When InCuS2 in R3m is calculated with GGA-PBE (remark: doubtful: it includes the strain energy of another functional's geometry), the energy relative to the I-42d phase is 80.62 meV atom⁻¹.

We ran PW91 on chalcopyrite GaCuS2 (initial space group Cc) and found that its energy relative to the I-42d phase is 0.000 meV atom⁻¹.